PBEsol+D3(BJ) predicts that a neutral Li vacancy in Cs3Li3As2 (space group R-3m) (32-atom cell) has a net spin moment of the cell of 1 μB and a largest spin moment on one atom of 0.139 μB.
PBEsol0 predicts that Cd substituting for Ga (site 2 of 3) in In5Ga3Se7S (space group P1) (1 in 6) (remark: doubtful) has a net spin moment of the cell of 0.500 μB and a largest spin moment on one atom of 0.056 μB.
r2SCAN0 predicts that Sb(Te) (next to 4 Hg) in Zn2Hg4Se3Te3 (space group #6) (1 in 6) (remark: doubtful) has a net spin moment of the cell of 0.001 μB and a largest spin moment on one atom of 0.003 μB.
r2SCAN predicts that Hf-site vanadium (site 1 of 3) in SnHf3O8 (space group #3) (1 in 6) has a net spin moment of the cell of 1 μB and a largest spin moment on one atom of 0.842 μB.
r2SCAN+rVV10 gives F(O) (3-fold site) in MnNa2TeO6 (space group #146) (1 in 24) a net spin moment of the cell of 13 μB and a largest spin moment on one atom of 3.424 μB.
PBEsol predicts that Ti(V) (site 1 of 2) in V2ZrCaO8 (space group #119) (1 in 6) (remark: doubtful: the moment doesn't fit the electron count, so bands are partly filled on this k-mesh) has a net spin moment of the cell of 0.811 μB and a largest spin moment on one atom of 0.102 μB.
r2SCAN+rVV10 gives Fe(Pt) in NiAs-type SnPt (1 in 16) (remark: doubtful) a net spin moment of the cell of 2.277 μB.
EV93 predicts that a neutral Se interstitial in Ca5MnSe6 (space group C2/m) (36-atom cell) has a net spin moment of the cell of 15 μB and a largest spin moment on one atom of 4.410 μB.
PBEsol predicts that Sb(S) (next to 1 Cr, 2 Ga and 1 Mg) in GaCrMgS4 (space group #74) (1 in 16) (remark: doubtful: the moment doesn't fit the electron count, so bands are partly filled on this k-mesh) has a net spin moment of the cell of 11.67 μB and a largest spin moment on one atom of 2.722 μB.
EV93 predicts that Vac(Se)^0 in CoK5SeO2 (space group #123) (36-atom cell) has a net spin moment of the cell of 8 μB and a largest spin moment on one atom of 1.820 μB.
PBEsol gives Zn substituting for Cu (site 2 of 2) in Rb2Cu2TiTe4 (space group C222) (1 in 8) (remark: doubtful: the moment doesn't fit the electron count, so bands are partly filled on this k-mesh) a net spin moment of the cell of 0.547 μB and a largest spin moment on one atom of 0.189 μB.
MS1 predicts that Bi substituting for Ca (site 3 of 3) in Ca3Gd4O9 (space group R3) (1 in 6) (remark: doubtful: the run may have ended in a false, metastable or unconverged electronic or spin state) has a net spin moment of the cell of 41 μB.
r2SCAN predicts that Cl(O) (site 9 of 9) in V3Ba2O9 (space group #4) (1 in 18) has a net spin moment of the cell of 3 μB and a largest spin moment on one atom of 1.455 μB.
BEEF-vdW predicts that Vac(Zn)^0 (site 2 of 3) in Zn3Mg2S2Te3 (space group #8) (30-atom cell) (remark: doubtful: the moment doesn't fit the electron count, so bands are partly filled on this k-mesh) has a net spin moment of the cell of 0.714 μB and a largest spin moment on one atom of 0.085 μB.
r2SCAN gives Br(Se) (next to 1 Cu and 3 Mn) in MnCuNaSe2 (space group #8) (1 in 12) a net spin moment of the cell of 1 μB and a largest spin moment on one atom of 4.316 μB.
r2SCAN+rVV10 gives Pb(In) in InO (space group #139) (10% Pb) (remark: doubtful: the moment doesn't fit the electron count, so bands are partly filled on this k-mesh) a net spin moment of the cell of 0.704 μB and a largest spin moment on one atom of 0.087 μB.
r2SCAN+rVV10 gives Ta(Ca) in scheelite-type MoCaO4 (1 in 4) a net spin moment of the cell of 3 μB.
LDA predicts that Bi substituting for Zn in Mg2ZnS2Se (space group Cmc21) (1 in 8) has a net spin moment of the cell of 1.002 μB and a largest spin moment on one atom of 0.382 μB.
optB86b-vdW gives W(Sn) in SnCa2O4 (space group #55) (1 in 4) a net spin moment of the cell of 0.000 μB and a largest spin moment on one atom of 0.011 μB.
r2SCAN gives Co substituting for Rh in Ir2Rh (space group Immm) (1 in 9) (remark: doubtful) a net spin moment of the cell of 2.466 μB.
rSCAN gives Ag substituting for Ca in K2NiF4-type Ca2SiO4 (space group I4/mmm) (1 in 10) a net spin moment of the cell of 1 μB and a largest spin moment on one atom of 0.286 μB.
LDA gives Bi(Ca) (site 1 of 3) in Ca5SrO6 (space group #12) (1 in 15) a net spin moment of the cell of 1 μB and a largest spin moment on one atom of 0.378 μB.
HISS gives Mn(Cu)^0 in MnCuSrTe3 (space group #11) (24-atom cell) a net spin moment of the cell of 22 μB and a largest spin moment on one atom of 4.532 μB.
r2SCAN+rVV10 gives Vac(Mn)^0 in MnLiCsTe2 (space group #119) (45-atom cell) (remark: not the ground state) a net spin moment of the cell of 38 μB and a largest spin moment on one atom of 4.518 μB.